Calculated properties

single Rh interstitial in densified amorphous SiO2, charge +2, Fermi level at mid-gap, mean over cells' lowest sites
functional: HSE06 on r2SCAN geometries
remark: not checked against measurements; the glass is a bond-switching model
solution energy relative to a free Rh atom: 0.15 eV

clean Ge(001)-2×1, strained by −3.0% in its plane, neutral N atom on Ge's site, 1.20 nm² cell
functional: HSE06-D3(BJ)//r2SCAN+rVV10
remark: r2SCAN+rVV10 missed its lab check; includes a rearrangement of the surface; its electronic state is in doubt; may include the trapping of the dopant's carrier
second-layer (first subsurface layer) segregation energy, referenced to the ninth layer, negative if favourable: -1.06 eV
segregation energy from the ninth to the third atomic layer (under a dimer row), negative if favourable: -1.34 eV

reactant complex of the gas-phase ligand exchange AlH(CH3)2 + Si(CH3)3(N(CH3)2) → AlH(N(CH3)2)(CH3) + Si(CH3)4, singlet
functional: PBE0-D3(BJ)//ωB97X-D3(BJ)
remark: not checked against measurements
relative enthalpy ΔH at 298 K (isolated reactants taken as zero): -107.4 kJ/mol

MoOCl4(a) → MoCl4(a) + O(a) on the Mo(321) surface with a preadsorbed silicon density of 5.4 atoms/nm², 1.11 nm² cell
functional: r2SCAN+rVV10//rev-vdW-DF2
remark: the same calculation in rev-vdW-DF2 missed its lab check on clean surfaces' barriers; it may split as it lands; the barrier may be too high, as the path starts above the reactants' lowest state; further bonds break past the saddle
forward activation barrier from the adsorbed reactant: 0.53 eV

antipolar o-ZrO2 (Pbca) with 3.12% of cation sites occupied by Zn and 3.12% by W, stress-free, one quasi-random Zr30ZnWO64 cell
functional: r2SCAN+rVV10
effective coordination number (ECN) of Zn: 5.9
mean bond length of zinc atoms: 2.157 Å
effective coordination number (ECN) of Zr: 6.8
mean bond length of zirconium atoms: 2.146 Å
effective coordination number (ECN) of W: 6.6
mean bond length of tungsten atoms: 1.981 Å

α-gallium nitride, Be(Ga)-Sc(Ga), charge -1
functional: r2SCAN
q_Bader(N) for one atom 1.1 Å from the defect center: -1.79 e
q_Bader(N) for one atom 2.0 Å from the defect center: -1.73 e
q_Bader(N) averaged over 2 atoms 2.7 Å from the defect center: -1.67 e
q_Bader(Ga) averaged over 2 atoms 2.7 Å from the defect center: 1.60 e
q_Bader(Ga) averaged over 2 atoms 2.8 Å from the defect center: 1.59 e
q_Bader(N) averaged over 2 atoms 2.9 Å from the defect center: -1.73 e

reaction Ru(tmm)(CO)* → Ru(tmm)* + CO* on Al/Ru-terminated RuAl(110), tmm: trimethylenemethane
functional: harmonic transition-state theory on rev-vdW-DF2
remark: this method missed its lab check on barriers
log10(k_f/s⁻¹) at 200 °C: 9.9
log10(k_f/s⁻¹) at 300 °C: 10.4
log10(k_f/s⁻¹) at 400 °C: 10.7
log10 of the backward rate constant in site⁻¹ s⁻¹ at 300 °C and unit coverages: 8.2

p(2×2) asymmetric-dimer phase of clean Si0.5Ge0.5(100), surface Ge atom (bonded to 2 Si and Ge, and to Si of the adsorbate; 0.5 Å below the adsorbate-free surface's top heavy atom) beside reacted Si2Cl6 (split into Cl5Si2 (on Ge) and Cl (on Si)), coverage 0.82 per nm²
functional: r2SCAN ΔSCF on r2SCAN+rVV10 geometries
remark: its lab check passed, but had no case like this; one random arrangement of the alloy; a 3p hole stands in for the 3d one; other products may be lower
E_B(Ge 3d5/2) (adsorbate-free surface E_vac = 0, calibrated to one experimental line): 34.17 eV
Ge 3d5/2 chemical shift referenced to the substrate's own Ge 3d5/2 line: 0.25 eV
Ge 3d5/2 core-level shift excluding final-state screening, relative to the same line of the substrate: 0.20 eV
relaxation contribution to the Ge 3d5/2 chemical shift with respect to the substrate peak: 0.05 eV

NH2-treated C dangling bond (Si3 back-bonded) near the SiO2/4H-SiC interface on the polar faces, 1.0 Å into the 4H-SiC from interface 2, the C face, (000-1), of 4H-SiC against SiO2
functional: HISS
remark: one site in one model; one charge is only metastable; a lower structure may be missing; the defect moves or rebonds away from this site; its depth differs with its charge; the same calculation in HSE06 missed its lab check
defect level (+2/+1) above E_V of 4H-SiC: -0.29 eV

a-Ga-Zn-O (cation ratio Ga:Zn = 1:2), H atom (of a hydroxyl; nearest O at 1.011 and 1.56 Å; its O has Ga at 1.90 Å (which has 4 O), Zn at 2.04 Å (4 O), Zn at 2.26 Å (5 O)) at interstitial H (charge +1; as a hydroxyl; nearest metals Zn at 2.3 Å, Zn at 2.5 Å, Ga at 2.6 Å, Zn at 2.8 Å and Zn at 2.9 Å)
functional: HSE06 on r2SCAN geometries
remark: such values missed their lab check, which had only other elements; a learned potential made the glass
²H quadrupole coupling C_Q (eQV_zz/h): 0.165 MHz
electric field gradient asymmetry parameter: 0.05

V_O–F pair near the amorphous SiO2/β-Ga2O3(-201) heterointerface, 1.0 Å into the β-Ga2O3 from interface 1
functional: r2SCAN
remark: one site in one model; shallow levels aren't counted
stable charge across the gap of β-Ga2O3: 1 e

a-Al2O3 (7.2 OH/nm²), C atom (bonded to 2 H, N and C; one of 4 alike) of intact adsorbed Zr(NEtMe)4, coverage 0.45 per nm²
functional: PBEsol ΔSCF on r2SCAN+rVV10 geometries
remark: not checked against measurements; one small patch, and a learned potential made the glass; the surface is metastable, as it has a lower form; at best metastable, as a reacted form is lower; a bond of the surface opens
C 1s CLS relative to the free Zr(NEtMe)4 molecule, C bound to 2 H, N and C: -0.09 eV

trimolybdenum silicide in Pm-3n, Zr(Mo) defect
functional: PBEsol on r2SCAN geometries
remark: not checked against measurements
heat of solution of zirconium (references: bulk Zr and bulk Mo): -0.11 eV

H-covered Ge(100)-(2×1) at 1 ML (one H per dimer atom), reaction Ge-H* + AlMe2(OiPr) → Ge-Me* + AlHMe(OiPr) (ligand's swap with surface hydrogen), 1.28 nm² cell
functional: r2SCAN+rVV10
Ge-C internuclear distance across the new bond in the optimized product structure: 1.97 Å

amorphous In-Ga-Zn oxide (In:Ga:Zn = 10:1:1), In atom (bonded to 5 O; 2.96 Å from the defect) at interstitial H (charge +1; as a hydroxyl; nearest metals Zn at 2.5 Å, In at 2.8 Å, In at 2.9 Å, In at 3.0 Å and In at 3.0 Å)
functional: HSE06 on r2SCAN geometries
remark: such values missed their lab check, which had only other elements; a learned potential made the glass; the structure isn't a minimum in HSE06; includes a lasting rearrangement of the glass
¹¹⁵In NQCC (C_Q): -208 MHz

rhombohedral lanthanum aluminate, v(Al) defect, net spin 3 μB at charge +2 and 2 μB at charge +1
functional: DD-r2SCAN + one-dimensional multiphonon theory with HSE06 coupling
remark: the same atoms are lower as another defect; the spin is unsure; from an extrapolated curve; such values missed their lab check badly, and real capture can be far faster
direct nonradiative multiphonon hole capture cross section at T = 300 K, initial charge state +1: 3.9e-16 cm²

F diffusing outward at the Si/Ti-terminated (131) surface of TiSi2 in the C54 structure, axes a < b < c, the most weakly bound atom of an adsorbed layer of 5.4 F atoms/nm² (4 per cell), with the others left on the surface, from its most stable site up to 2.15 Å deep to that on the surface
functional: BEEF-vdW + harmonic transition-state theory on rescaled rev-vdW-DF2 geometries and vibrations
remark: not checked against measurements; the saddle leads to a state with a displaced host atom
rate constant at 200 °C expressed as log₁₀(k/s⁻¹): 11.9
rate constant at 300 °C expressed as log₁₀(k/s⁻¹): 12.1
rate constant at 400 °C expressed as log₁₀(k/s⁻¹): 12.2

the reaction AlH(CH3)2* → Al(CH3)2* + H* on Al/Ni-terminated NiAl(110) precovered with 3.7 (Cp) per nm², 1.64 nm² cell
functional: optB88-vdW//rev-vdW-DF2
remark: the same calculation in rev-vdW-DF2 missed its lab check on clean surfaces' barriers; the layer rearranges into a higher form than its reference, and a lower one may exist
forward activation barrier from the adsorbed reactant: 0.32 eV

m-zirconia, N(O)-Si(Zr), charge +2, spin 1/2, on the O site with 3 Zr at a mean 2.09 Å, about C1 symmetry, nucleus: Si with 4 O at 1.71 to 1.79 Å and 1 N at 1.84 Å, part of the defect, 1.84 Å from the atom with the most spin
functional: HSE06
remark: the isotropic part lacks core polarization
weakest principal silicon-29 hyperfine coupling: 22.2 MHz
²⁹Si principal hyperfine coupling constant (intermediate in magnitude): 24.1 MHz
silicon-29 hyperfine interaction along the principal axis of strongest coupling: 24.8 MHz

Al3 Y1 in P63/mmc, C(i)-v(Al)
functional: PBEsol
remark: not checked against measurements; probably only metastable against splitting into two defects
relative formation energy of C (most stable site = 0) under extreme Al-rich conditions, at which a native defect forms at no energy cost: 2.15 eV
relative formation energy of C (most stable site = 0) under extreme Y-rich conditions, at which a native defect forms at no energy cost: 1.13 eV
E_f − E_f,min for C sites at mid-range chemical potentials: 1.64 eV

thermal ALD of MoSi2 films on a (10-11)-oriented, Si-terminated hexagonal MoSi2 substrate by successive exposures to MoCl4 and Si3H8, doses: 10 Pa for 2 s then 100 Pa for 10 s, with 5 s purges
functional: a mean-field microkinetic model on optB88-vdW//rev-vdW-DF2 (worse than guessing on published processes)
remark: this model missed its lab check; some by-products' volatility is assumed; saturation is unsure, as dense layers rebuild the surface; self-limited growth; the amount may depend on the film's assumed reach
net Mo atom uptake per ALD cycle at 300 °C: 14 atoms/nm²
net Si atom uptake per ALD cycle at 300 °C: 29 atoms/nm²
net Mo atom uptake per ALD cycle at 400 °C: 15 atoms/nm²
net Si atom uptake per ALD cycle at 400 °C: 30 atoms/nm²

bilayer of GaSe-type Ga2SeTe (Te-Ga-Ga-Se from the bottom) on ZrSe2 midway between AbC AbbA and AbC BccB stacking, sites lettered from the bottom, anions in capitals, strained to a common lattice
functional: optB86b-vdW
remark: not checked against measurements; rough, as the gap is nearly or fully closed; sensitive to the choice of valence shells
energy relative to AbC AbbA stacking: 25.14 meV per unit cell
perpendicular distance between facing atomic planes of neighbouring layers: 3.339 Å

hydrogenated amorphous silicon carbide (a-SiC:H, 42 at.% H, Si40C44H60 cell), reaction Si-H + HBr → Si-Br + H2 of one molecule with one Si-H bond, at one 1.5 Å bond picked for a low transition state, with the attacked Si bonded to 1 H and 3 C, and the leaving H to 1 Si
functional: PBE0-D3(BJ) on r2SCAN+rVV10 geometries
remark: barely checked against measurements; the glass is a bond-switching model; probably about 0.2 eV too low, to judge by coupled cluster on molecules
E(TS) − E(free molecule) − E(empty glass): 0.40 eV

wurtzite aluminum nitride, Os(Al) defect, charge -1, spin 1, about C3v symmetry, nucleus: Al with 4 N at 1.82 to 1.90 Å, 3.14 Å from the atom with the most spin, mean of 6 alike
functional: HSE06
remark: the isotropic part lacks core polarization
²⁷Al principal hyperfine constant A_ii (smallest in magnitude): 7.55 MHz
intermediate-magnitude principal component of A(²⁷Al): 9.32 MHz
aluminum-27 A-tensor principal value with the largest magnitude: 10.1 MHz